Computed values

| compound | symmetry | case | theory | volumetric strain at a tensile strain of 1% [%] | volumetric strain at a tensile strain of 2.5% [%] | volumetric strain at a tensile strain of 5% [%] | volumetric strain at a tensile strain of 7.5% [%] | volumetric strain at a tensile strain of 10% [%] | volumetric strain at a tensile strain of 12.5% [%] |
|---|---|---|---|---|---|---|---|---|---|
| Mo | Im-3m | ordered alloy with Mg on 1 of 16 Mo sites, neutral Mo15Mg cell of symmetry Pm-3m, in tension along [100], other stresses relaxed | r2SCAN meta-GGA | 0.5 | 1.2 | 2.3 | 3.4 | 4.3 | 5.0 |
| RuAl (ruthenium monoaluminide) | Pm-3m, No. 221 | stretched along [210], otherwise unconstrained | r2SCAN meta-GGA | 0.4 | 1.1 | 2.2 | 3.5 | 4.7 | 6.0 |